r2SCAN molecular dynamics run on H-terminated Si(100)-(2×1) (initially one H per dimer atom) with 3.4 H atoms per nm² replaced by F, recoil ejection of SiF from the surface, kick along the outward normal to the group SiF as a whole, which has 3 Si-Si bonds to the surface and whose Si lies 1.51 Å below the highest atom, 1.18 nm² cell at 0 K, one trajectory after a recoil of 8.689 eV finished: greatest force pulling the SiF back = 4.66 eV/Å, rise of the SiF at the greatest force = 1.20 Å, angle of its flight from the normal (as the SiF comes clear) = 45 degrees, kinetic energy of its lateral motion (as the SiF comes clear) = 0.54 eV, kinetic energy of its rotation and vibration (as the SiF comes clear) = 0.07 eV, kinetic energy of the slab (as the SiF comes clear) = 0.78 eV
HSE06 on r2SCAN geometries run on an extra Ru atom in amorphous Nb2O5, mean over cells' lowest sites (remark: not checked against measurements; a learned potential made the glass; charge or spin leaves the guest in some cells; an electronic state is unsure) finished: transition level above valence band (+2/+1) = 3.34 eV, transition level above valence band (+1/0) = 3.44 eV
r2SCAN + Boltzmann transport with a constant relaxation time run on Mg5Hg3 in P63/mcm, r2SCAN structure (remark: this method missed its lab check on Hall coefficients for a constant mean free path) finished: ordinary weak-field Hall coefficient at 295 K (negative if electron-like) (field along a) = 4.43 ×10⁻¹⁰ m³/C, ordinary weak-field Hall coefficient at 295 K (negative if electron-like) (field along c) = 4.72 ×10⁻¹⁰ m³/C, ordinary weak-field Hall coefficient at 295 K (negative if electron-like) (averaged over directions) = 4.53 ×10⁻¹⁰ m³/C
r2SCAN molecular dynamics run on α-cristobalite SiO2(101) with 4.9 single silanols per nm², recoil ejection of Si(OH) from the surface, kick along the outward normal to the group Si(OH) as a whole, which has 3 Si-O bonds to the surface and whose Si lies 1.59 Å below the highest atom, 1.63 nm² cell at 0 K, one trajectory after a recoil of 25.19 eV finished: gain in potential energy (at 5.23 fs) = 2.91 eV, gain in potential energy (at 10.66 fs) = 7.66 eV, gain in potential energy (at 17.54 fs) = 12.04 eV, gain in potential energy (at 25.41 fs) = 14.79 eV, gain in potential energy (at 34.8 fs) = 16.83 eV, gain in potential energy (at 45.87 fs) = 17.91 eV